First-principles data

HSE06 + SOC gives Na3As-type Na$_3$P an intrinsic conductivity normalised by the relaxation time τ at 600 K of 0.00022 ×10¹⁸ per Ω m s and an intrinsic conductivity normalised by the relaxation time τ at 900 K of 0.014 ×10¹⁸ per Ω m s.

r2SCAN predicts that CdSiAsP (space group Cc, No. 9) has a heat of formation of -0.24 eV atom⁻¹.

r2SCAN + SOC gives holes in cubic double perovskite Sr2MgTeO6 (space group Fm-3m) a 300 K Seebeck coefficient when doped to 1e+18 carriers per cubic centimeter of 720 μV/K, a 300 K Seebeck coefficient when doped to 1e+19 carriers per cubic centimeter of 522 μV/K, a 300 K Seebeck coefficient when doped to 1e+20 carriers per cubic centimeter of 326 μV/K and a 300 K Seebeck coefficient when doped to 1e+21 carriers per cubic centimeter of 148 μV/K.

r2SCAN gives AgCrTeO$_6$ (space group Cc, No. 9) (at 600 K) an a-axis lattice thermal conductivity of a single 100 nm grain of 3.1 W m-1 K-1, a b-axis κ$_{ph}$ within one 100 nm crystallite of 2.9 W m-1 K-1 and a grain-interior phonon thermal conductivity parallel to c at 100 nm grain size of 1.4 W m-1 K-1.

HSE06 gives SrMnOSe (space group P2$_1$/m, No. 11) a high-frequency dielectric constant of 4.29, an index of refraction (n) of 2.07, a refractive index anisotropy (Δn) of 0.173, a reflectivity below the band gap of 0.122 and an optical polarizability of 11.1 Å³ per formula unit.

r2SCAN+rVV10 predicts that Ba4Te3S (space group Pmmm) (at 300 K) has a phononic part of the thermal conductivity of 2.1 W m-1 K-1, a lattice thermal conductivity κ$_{pure}$ of isotopically pure material of 2.1 W m-1 K-1, a lattice thermal conductivity of a polycrystal with 100 nm grains of 1.5 W m-1 K-1, a thermal diffusivity α (lattice only) of 2.1 mm²/s, a C$_V$ of 1.00 MJ/(m³ K) and a heat-capacity-weighted anharmonic linewidth-to-frequency ratio in percent of 5.4.

r2SCAN + SOC predicts that p-type transport in Ca$_4$Bi$_6$O$_{13}$ (space group Amm2, No. 38) has a 300 K Seebeck coefficient when doped to 1e+18 carriers per cubic centimeter of 562 μV/K, a 300 K Seebeck coefficient when doped to 1e+19 carriers per cubic centimeter of 366 μV/K, a 300 K Seebeck coefficient when doped to 1e+20 carriers per cubic centimeter of 190 μV/K and a 300 K Seebeck coefficient when doped to 1e+21 carriers per cubic centimeter of 80 μV/K.

r2SCAN + SOC gives Pd$_3$Ga$_7$ (space group Im$\bar{3}$m, No. 229) (remark: The undoped crystal's own electrons and holes change the coefficient by 10 μV/K or more up to 10²¹ per cm³ at 300 K, up to 10²¹ at 600 K and up to 10²¹ at 900 K, and the second set's often at heavier doping and lower temperature too. Those values hang on the overlap, and on giving electrons and holes the same relaxation time. HSE06 gives these bands no gap) an intrinsic conductivity normalised by the relaxation time τ at 300 K of 550 ×10¹⁸ per Ω m s, an intrinsic conductivity normalised by the relaxation time τ at 600 K of 540 ×10¹⁸ per Ω m s and an intrinsic conductivity normalised by the relaxation time τ at 900 K of 540 ×10¹⁸ per Ω m s.

r2SCAN predicts that pseudocubic Si$_3$P$_4$ (space group P$\bar{4}$3m, No. 215) has a high-frequency dielectric constant of 11.5, an ε$_{ion}$ of 1.57, an index of refraction (n) of 3.40, a refractive index anisotropy (Δn) of 0.000, a reflectivity below the band gap of 0.297 and an optical polarizability of 24.4 Å³ per formula unit.

r2SCAN+rVV10 predicts that AuPClF3 (space group Pnma) has a centroid of the Au-projected phonon DOS of 82 cm^-1, a centroid of the P-projected phonon DOS of 540 cm^-1, a centroid of the Cl-projected phonon DOS of 168 cm^-1 and a centroid of the F-projected phonon DOS of 362 cm^-1.

r2SCAN predicts that K$_3$B$_6$O$_{10}$Br (space group R3m, No. 160) has a high-frequency dielectric constant of 2.49, an ε$_{ion}$ of 2.56, an index of refraction (n) of 1.58, a refractive index anisotropy (Δn) of 0.046, a reflectivity below the band gap of 0.050 and an optical polarizability of 20.7 Å³ per formula unit. Experiment gives it a size of the birefringence of 0.046 (single crystal, at 1064 nm).

r2SCAN predicts that BaSnGe$_3$O$_9$ (space group P$\bar{6}$c2, No. 188) has a dominant Raman mode frequency of 504 cm^-1, an area percentage of the strongest Raman peak of 32, a scattering efficiency of the strongest Raman line of 92 ×10⁻⁹ per cm per sr, a spectrally integrated Raman efficiency (all bands) of 290 ×10⁻⁹ per cm per sr and a directionally averaged high-frequency permittivity of 3.03.

HSE06 gives Y$_2$As$_4$O$_9$ (space group P$\bar{1}$, No. 2) a high-frequency dielectric constant of 3.67, an index of refraction (n) of 1.92, a refractive index anisotropy (Δn) of 0.080, a reflectivity below the band gap of 0.099 and an optical polarizability of 24.9 Å³ per formula unit.

r2SCAN predicts that Zr$_5$Ni$_4$Al (space group P4/m, No. 83) (remark: without LO-TO splitting) has a highest optical phonon frequency at Γ of 287 cm^-1.

r2SCAN predicts that Hf$_2$TiPt$_4$Sb$_4$ (space group I$\bar{4}$2m, No. 121) has a piezoelectric stress coefficient e$_{33}$ maximized over crystal orientation of 0.07 C/m², an effective d$_{33}$ along the optimum direction of 0.6 pC/N, a maximum shear piezoelectric response d$_{shear}$ of 1.4 pC/N, a magnitude of the hydrostatic piezoelectric strain constant of 0.0 pC/N, a largest longitudinal piezoelectric voltage constant of 3.5 mV m/N and a maximum k_t² of 0.0 %.

r2SCAN predicts that Rb$_2$Sr$_2$(CO$_3$)$_3$ (space group I2$_1$3, No. 199) has a centroid of the Rb-projected phonon DOS of 85 cm^-1, a centroid of the Sr-projected phonon DOS of 133 cm^-1, a centroid of the C-projected phonon DOS of 1006 cm^-1 and a centroid of the O-projected phonon DOS of 472 cm^-1.